With r2SCAN+rVV10, we obtain for Na₂HfSnTe₄ (P2/m) an E_form of -0.87 eV per atom. With r²SCAN, we obtain for Cu₈Zn₂Si (C2/m) an E_form of -0.07 eV per atom. With r²SCAN, we obtain for Sr3Au4Al4 (Immm) an E_form of -0.68 eV per atom. With r²SCAN, we obtain for ScAu₅ (P6̄2m) an E_form of -0.41 eV per atom. Calculations on Zn₂MnNbO₆ (P1) with r2SCAN+U yield an E_form of -2.20 eV per atom. With r²SCAN, we obtain for MnPd₈Ga₂ (C2/m) an E_form of -0.46 eV per atom. Calculations on Sc3Fe2Zn (P4/mmm) with r²SCAN yield an E_form of -0.10 eV per atom. Calculations on Ce3ON2 (Immm) with r²SCAN yield an E_form of -2.21 eV per atom. Calculations on SrZnAl₂ (Cmcm) with r²SCAN yield an E_form of -0.26 eV per atom. Calculations on Cs₂PbF₆ (P3̄m1) with r²SCAN yield an E_form of -2.66 eV per atom. Calculations on ZrVMo (Imma) with r²SCAN yield an E_form of -0.10 eV per atom. Calculations on Tl₂TeOF₄ (Cmcm) with r2SCAN+rVV10 yield an E_form of -1.90 eV per atom. Calculations on C₁₅H₁₃NO₄ (P1̄) with r2SCAN+rVV10 yield an E_form of -0.29 eV per atom. With r²SCAN, we obtain for LaPdCuAl₅ (Imm2) an E_form of -0.59 eV per atom. Calculations on FeVO₄ (P1̄) with r2SCAN+U+rVV10 yield an E_form of -2.05 eV per atom. With r2SCAN+rVV10, we obtain for GdAt₂Cl (C2/m) an E_form of -1.73 eV per atom.